First-principles data

Ag4Au4Al (Cm) | DFT (r2SCAN) | mean distance from Ag to its 12 nearest neighbours 2.898 Å | mean distance from Au to its 12 nearest neighbours 2.897 Å
Br2 Cl1 I1 (C2/m, no. 12) | vdW-DF | volume 38.3 Å³ per atom
(100)-oriented ordered CdSn₀.₅Si₀.₅As₂ surface (I-4, no. 82), 14.9 Å thick layer | hybrid DFT (HSE06) | mean distance to the nearest neighbour 2.478 Å | distance between the film's outermost nuclei 15.02 Å | shortest distance between two atoms 2.342 Å
(110)-oriented Ga2 Pd1 Ru1 surface (Fm-3m, no. 225), 4.3 Å thick layer | hybrid DFT (HSE06) (remark: doubtful: it includes the strain energy of another functional's geometry) | surface energy 1.44 J/m²
C1 N5 Ta5 V1 (P3m1, no. 156), W_V, 1 in every 4 substituted | MACE-MPA-0 (machine-learned potential) | substitution energy 1.16 eV
Ga2 N4 Sc1 Y1 (P2/m, no. 10), V_N⁰ (next to 3 Ga, 1 Sc and 2 Y), supercell of 32 atoms | r²SCAN+D3(BJ) | computed widest gap near the Fermi level 0.714 eV | computed gap between filled and empty levels 0.174 eV
ordered LaRh₂Ga₁.₅Al₀.₅ (P-4m2, no. 115), V_Rh⁰ (site 3 of 3), vs. pure elements, 30 atoms/cell | MACE-MPA-0 (machine-learned potential) | formation energy 1.85 eV
NaSe (P63/mmc), Cl substituting for Se, 1 in 16 | DFT (PBEsol) (remark: doubtful) | net spin moment of the cell 0.284 μB | largest spin moment on one atom 0.057 μB
Sc2SeS (P63/mmc), (11-20) surface, 7.3 Å film | hybrid DFT (HSE06) | work function 3.03 eV
Cd3 Pb3 S4 Se2 (Cm, no. 8), Al_Cd (next to 4 S), 1 in every 9 substituted | r²SCAN-L (remark: doubtful: it includes the strain energy of another functional's geometry) | substitution energy -0.42 eV
(100)-oriented Ca1 Ni1 P2 Pd1 surface (I-4m2, no. 119), 4.0 Å thick layer | MS-B86bl | work function 3.57 eV
(10-10)-oriented Ag1 In2 Sc3 surface (P-3m1, no. 164), 8.5 Å thick layer | BEEF-vdW | work function 3.81 eV
powellite (calcium molybdate), (001) surface plane, 11.3 Å thick layer | DFT (LDA) | electron affinity 4.48 eV
C1 N2 Si1 (Pmn2₁, no. 31) | PET-MAD-S 1.6 (machine-learned potential) | volume 8.9 Å³ per atom
ordered Ge₀.₄Si₀.₆ (Imma, no. 74), Siᵢ⁰, supercell of 50 atoms | r²SCAN+rVV10 | computed widest gap near the Fermi level 0.524 eV | computed gap between filled and empty levels 0.000 eV
Ga1 Mn2 W1 (Fm-3m, no. 225) | DFT (r2SCAN) | density of states within about 0.4 eV of the Fermi level 0.450 states/eV per atom | spin polarisation near the Fermi level -7.01 % | largest spin moment on one atom 3.322 μB